Computed values

At the r²SCAN+rVV10 level, the reaction Al* + F* + CH4(g) → Al(CH3)* + HF(g) at a top Al atom (originally bonded to 3 O and 3 F) on fluorinated α-Al2O3(0001), θ(F) = 15.3 nm⁻² (1.37 nm² cell) (remark: not checked against measurements) shows a reaction energy of the ligand's uptake of 3.02 eV. At the HSE06-D3(BJ)//r²SCAN+rVV10 level, the reaction Hf(acac)* + Cl* + Hacac(g) → Hf(acac)2* + HCl(g) at a top Hf atom (originally bonded to 4 O and 3 Cl) on chlorinated m-HfO2(-111) with 9.2 Cl/nm² (1.31 nm² cell) (remark: not checked against measurements; includes the strain of a crowded layer; may include a rearrangement of the surface) shows a reaction energy of the ligand's uptake of -0.41 eV.